First-principles data

Sb at the Cu(111)/Ru(0001) coincidence interface, one impurity atom per 0.72 nm², near-coincidence match of 13:12 surface cells, in-plane rotation 16.1°, misfit accommodated by straining the ruthenium -2.7% and -2.7%
functional: RPBE
remark: the same calculation in r2SCAN missed its lab check; an idealized interface, with no sites tried inside the Ru; the conductor would break within itself first
Rice-Wang change in work of separation per solute atom, solute on the Cu fracture surface (negative if embrittling): -0.99 eV

gaseous AlMe3(PMe3), name: trimethyl(trimethylphosphine)aluminium
functional: G0W0@ωB97X-D3(BJ)//ωB97X-D3(BJ)
remark: not checked against measurements
vertical ionization energy from occupied level 8 (counted from the HOMO, degenerate levels as one): 14.4 eV
vertical ionization energy from occupied level 9 (counted from the HOMO, degenerate levels as one): 14.9 eV
vertical ionization energy from occupied level 10 (counted from the HOMO, degenerate levels as one): 15.6 eV
vertical ionization energy from occupied level 11 (counted from the HOMO, degenerate levels as one): 16.0 eV
vertical ionization energy from occupied level 12 (counted from the HOMO, degenerate levels as one): 18.5 eV
vertical ionization energy from occupied level 13 (counted from the HOMO, degenerate levels as one): 20.9 eV

monoclinic HfO2(001) hydroxylated to 7.6 bridging OH nm⁻², ordered monolayer of the aminosilane C16H37NSi (O-H* + R-SiMe2(NMe2) → O-SiMe2R* + HNMe2, R = dodecyl), Γ = 2.53 molecules nm⁻², 2/cell
functional: rev-vdW-DF2
remark: this kind of calculation missed its lab check
monolayer thickness (top atom of the uncoated surface to top atom of the molecules, excluding H): 9.9 Å

polar o-Hf0.5Zr0.5O2 with 3.12% of the cations replaced by Sr and 1.56% of the O sites left vacant as compensation, lattice-matched to the polar phase's (001) plane under +3% biaxial strain, own minimum-energy orientation, cation disorder from a single Zr16Hf15SrO63 SQS
functional: DFT-PBEsol
remark: not checked against measurements
calculated E_gap (counting any defect levels): 3.6 eV